DFT results

NbPtNi [#44] by LDA => DOS within ~0.2 eV of E$_F$ 0.674 states/eV per atom, avg. Fermi velocity v$_F$ 4.631 10⁵ m/s, polycrystalline shear modulus in the Voigt-Reuss-Hill approximation 91.92 GPa, modulus of elasticity (Hill average) 247.4 GPa, VRH Poisson's ratio 0.346, polycrystalline longitudinal sound velocity 5.314 km s⁻¹
MnCoNi$_6$ [#166] by SCAN => DOS within ~0.2 eV of E$_F$ 1.071 states/eV per atom, spin polarisation near the Fermi level -71.75 %, highest spin moment of any atom 3.652 μ_B
LaYV$_2$O$_6$ [#164], ferromagnetic by r2SCAN => DOS within ~0.2 eV of E$_F$ 0.349 states/eV per atom, spin polarisation near the Fermi level 99.97 %, highest spin moment of any atom 1.863 μ_B
ZrTaVSi$_6$ [#3], +0.75% axial strain in the [010] direction by r2SCAN => DOS within ~0.2 eV of E$_F$ 0.260 states/eV per atom, strain energy 0.982 meV atom⁻¹, uniaxial tensile stress (negative in compression) 3.012 GPa
HoB2 [P6/mmm], +2% biaxial strain in the (0001) plane, other dimensions held by WC (remark: doubtful) => DOS within ~0.2 eV of E$_F$ 4.825 states/eV per atom, spin polarisation near the Fermi level -92.98 %
ordered NiS$_{0.5}$Se$_{0.5}$ [#156] by PW91 => DOS within ~0.2 eV of E$_F$ 0.993 states/eV per atom, avg. Fermi velocity v$_F$ 3.572 10⁵ m/s
PdPTe [#8], +2% strain along the [100] axis, no transverse cell relaxation by LDA => DOS within ~0.2 eV of E$_F$ 0.421 states/eV per atom, avg. Fermi velocity v$_F$ 7.602 10⁵ m/s, strain energy 3.294 meV atom⁻¹, uniaxial tensile stress (negative in compression) 2.805 GPa
Ca3Hf3Pb2C2 [P-4m2] by SCAN => DOS within ~0.2 eV of E$_F$ 0.530 states/eV per atom
rock-salt AgF [Fm-3m], -1% biaxial strain in the (110) plane by r2SCAN (remark: doubtful) => DOS within ~0.2 eV of E$_F$ 0.093 states/eV per atom
PdFe [#221], with the lattice vectors of CoFe by PBEsol => DOS within ~0.2 eV of E$_F$ 1.310 states/eV per atom, avg. Fermi velocity v$_F$ 3.014 10⁵ m/s, spin polarisation near the Fermi level -83.42 %, highest spin moment of any atom 2.797 μ_B; vs observed: unstrained PdFe (CuAu (L1_0) type, ordered, P4/mmm): ordered moment = 2.9 μB (for Fe, extrapolated to 0 K, neutron diffraction and magnetization)
Ru$_2$Nb$_3$N$_5$ [#166], under 12 GPa by r2SCAN => DOS within ~0.2 eV of E$_F$ 0.300 states/eV per atom
Pt$_2$PdNiSi$_4$ [#6], under 10 GPa by PBE => DOS within ~0.2 eV of E$_F$ 0.277 states/eV per atom
GaAlCO [#156], +3.6% strain along the [0001] axis, no transverse cell relaxation by LAK => DOS within ~0.2 eV of E$_F$ 0.053 states/eV per atom
ordered GaTe$_{0.5}$S$_{0.5}$ [#123], under 2 GPa by AM05 => DOS within ~0.2 eV of E$_F$ 0.310 states/eV per atom, avg. Fermi velocity v$_F$ 9.579 10⁵ m/s
VS2, sheet by PBEsol (remark: doubtful) => DOS within ~0.2 eV of E$_F$ 0.752 states/eV per atom, highest spin moment of any atom 0.113 μ_B
Hf$_2$Ta$_3$C$_5$ [#12], -3% axial strain in the [010] direction by AM05 => DOS within ~0.2 eV of E$_F$ 0.275 states/eV per atom
anatase IrO$_2$ [#141] by PBE => DOS within ~0.2 eV of E$_F$ 0.592 states/eV per atom
RuCoSi$_4$ [#123], under 8 GPa by LDA => DOS within ~0.2 eV of E$_F$ 0.376 states/eV per atom
TiWAl$_6$ [#123] by r2SCAN => DOS within ~0.2 eV of E$_F$ 0.257 states/eV per atom
V$_3$Se$_4$S$_2$, two-dimensional crystal by PW91 => DOS within ~0.2 eV of E$_F$ 0.587 states/eV per atom, spin polarisation near the Fermi level -6.74 %, highest spin moment of any atom 0.394 μ_B
TaVP$_2$ [#123] by PBEsol (remark: not the ground state) => DOS within ~0.2 eV of E$_F$ 0.936 states/eV per atom, avg. Fermi velocity v$_F$ 3.856 10⁵ m/s, spin polarisation near the Fermi level 28.90 %, highest spin moment of any atom 0.843 μ_B
Ti$_2$TaVSi$_4$ [#47], +0.75% axial strain in the [010] direction by r2SCAN => DOS within ~0.2 eV of E$_F$ 0.481 states/eV per atom, strain energy 0.271 meV atom⁻¹, uniaxial tensile stress (negative in compression) 1.022 GPa
rock-salt ZrN [Fm-3m] by PBE => DOS within ~0.2 eV of E$_F$ 0.338 states/eV per atom, avg. Fermi velocity v$_F$ 10.10 10⁵ m/s
Zr2Ir [I4/mcm], -0.5% biaxial strain in the (001) plane by WC => DOS within ~0.2 eV of E$_F$ 1.074 states/eV per atom